Computed values

With hybrid DFT (HSE06), we obtain for PbSb2S4 [R-3m] a computed minimum direct band gap of 1.29 eV and a calculated density of 5.15 g/cm3. When PbSb2S4 (zinckenite, P63) is measured, the density is 5.21 g/cm³ (natural mineral, specific gravity). When PbSb2S4 (zinkenite, F5_6 orthorhombic, Pnma) is measured, the band gap is 1.38 eV (77 K, photoconductivity spectra). With r²SCAN+rVV10, we obtain for needle-like HfSe<sub>3</sub>Sr an average effective mass of the heavier carrier of 0.51 m_0. Calculations on ordered PtCd<sub>0.5</sub>Zn<sub>0.5</sub> [P4/mmm] with DFT (r2SCAN) yield a computed bandgap of 0.00 eV. Calculations on SrGa<sub>2</sub>SnO<sub>6</sub> (strontium gallium tin oxide) [C2/m] with hybrid DFT (HSE06) yield a V/N of 13.9 Å^3/atom. Calculations on UGa<sub>3</sub> intermetallic [Pm-3m] with DFT (r2SCAN) yield a total magnetic moment per atom of 0.00 Bohr magnetons per atom. Calculations on K<sub>3</sub>PdH<sub>3</sub> (potassium palladium hydride) [P4/mmm] with r²SCAN+rVV10 yield a total magnetic moment per atom of 0.00 Bohr magnetons per atom. Calculations on F<sub>13</sub>H<sub>8</sub>Th<sub>3</sub>Y<sub>3</sub> [R3m] with DFT (r2SCAN) yield a total magnetic moment per atom of 0.00 Bohr magnetons per atom. Calculations on WBeB [P-6m2] with DFT (r2SCAN) yield a calculated density of 12.21 g/cm3, an energy above the convex hull of competing phases of 61 meV per atom, an atomisation energy per atom of 6.26 eV atom⁻¹ and a total density of states (TDOS) at E<sub>F</sub> of 0.25 per eV per atom. With r²SCAN+rVV10, we obtain for RbF2 [I4/mmm] a calculated density of 3.58 g/cm3 and an atomisation energy per atom of 2.92 eV atom⁻¹. Calculations on Na<sub>3</sub>OPS<sub>3</sub> [Cmc2<sub>1</sub>] with at 0 K, r²SCAN yield a maximum clamped Pockels coefficient r^S of 1.58 pm/V, a largest clamped electro-optic figure of merit n³r/ε with ε along the field of 1.07 pm/V and a clamped (n³r)_max of 9.2 pm/V. With hybrid DFT (HSE06), we obtain for C<sub>2</sub>N<sub>2</sub>O<sub>5</sub>Zr<sub>2</sub> [P-1] a computed bandgap of 4.61 eV. Calculations on K<sub>3</sub>AuS<sub>3</sub> (potassium gold sulfide) [P4<sub>2</sub>/mnm] with hybrid DFT (HSE06) yield a computed minimum direct band gap of 2.33 eV. With at 0 K, r²SCAN, we obtain for F<sub>2</sub>Na<sub>2</sub>O<sub>5</sub>Ta<sub>2</sub> [I4<sub>1</sub>md] a maximum clamped Pockels coefficient r^S of 25.69 pm/V, a clamped (n³r)_max of 195.0 pm/V and a largest clamped electro-optic figure of merit n³r/ε with ε along the field of 4.98 pm/V. With r²SCAN+rVV10, we obtain for InAlSb2 [R3m] a V/N of 31.8 Å^3/atom. With hybrid DFT (HSE06), we obtain for PbSnI<sub>4</sub> (lead tin iodide) [P2/m] a computed bandgap of 2.55 eV. With optB86b-vdW, we obtain for AgMgInBr<sub>6</sub> (silver magnesium indium bromide) [P312] an E<sub>form</sub> of -0.95 eV atom⁻¹.